Simulation summary

Formula; Space group; System; Theory; Remark; Result
Cr₃Se₄; P1̄; +1.5% isotropic strain within the (001) plane; DFT-PBEsol; -; "longest Cr bond length in the first coordination shell 2.612 Å; out-of-plane strain ε_⊥ for the (001) orientation -1.230 %"
CrRu2MgZn; Pmmn; +1.5% biaxial strain in the (100) plane; DFT-r2SCAN; -; "longest Cr bond length in the first coordination shell 3.143 Å; out-of-plane strain ε_⊥ for the (100) orientation -1.236 %"
Cr₂Sc₂CSi₂; C2/m; ε_[001] = +2%, uniaxial; DFT-r2SCAN; -; "longest Cr bond length in the first coordination shell 1.879 Å; strain averaged over the two transverse directions -0.591 %"
Cr₅Ta₃; Cmmm; ε_[010] = +1.5%, uniaxial; DFT-r2SCAN; -; "longest Cr bond length in the first coordination shell 3.135 Å; strain averaged over the two transverse directions -0.540 %"
Au₅Cr₃; Cmmm; under 4 GPa pressure; DFT-PBEsol; not the ground state; "longest Cr bond length in the first coordination shell 3.098 Å; volumetric change -2.729 %"
Cr₃MoNbC₂; Cm; ε_[001] = +2%, uniaxial; DFT-r2SCAN; -; "longest Cr bond length in the first coordination shell 2.343 Å; strain averaged over the two transverse directions -0.636 %"
Cr2Mn; C2/m; +3% biaxial strain in the (010) plane; DFT-r2SCAN; -; "longest Cr bond length in the first coordination shell 2.469 Å; out-of-plane strain ε_⊥ for the (010) orientation -1.915 %"
AgCrP2S6; P2/c; -1.2% uniaxial strain along [001]; r2SCAN+rVV10; not the ground state; "longest Cr bond length in the first coordination shell 2.438 Å; strain averaged over the two transverse directions 0.271 %"
CrRuP; Pnma; +2.4% biaxial strain in the (001) plane; DFT-r2SCAN; -; "longest Cr bond length in the first coordination shell 3.338 Å; out-of-plane strain ε_⊥ for the (001) orientation -1.418 %"
Cr4Al11; P-1; -; DFT-r2SCAN; -; longest Cr bond length in the first coordination shell 3.062 Å
IrCrTe; Cmcm; under 2 GPa pressure; r2SCAN+D3(BJ); -; "longest Cr bond length in the first coordination shell 2.752 Å; volumetric change -3.668 %"
Ti6CrSb2; Amm2; at 9 GPa; DFT-PBEsol; -; "longest Cr bond length in the first coordination shell 2.390 Å; volumetric change -6.146 %"
CrMoSb₄; Cm; +1.2% isotropic strain within the (001) plane; DFT-r2SCAN; -; "longest Cr bond length in the first coordination shell 3.054 Å; out-of-plane strain ε_⊥ for the (001) orientation -0.754 %"
CrVB₂; Amm2; +2.25% isotropic strain within the (001) plane; DFT-r2SCAN; -; "longest Cr bond length in the first coordination shell 2.275 Å; out-of-plane strain ε_⊥ for the (001) orientation -0.944 %"
Ir₂FeCr; Pmmm; -; DFT-PBEsol; -; longest Cr bond length in the first coordination shell 2.656 Å
CrPTe₃; C2/m; -1% isotropic strain within the (001) plane; rev-vdW-DF2; -; "longest Cr bond length in the first coordination shell 2.707 Å; out-of-plane strain ε_⊥ for the (001) orientation 0.928 %"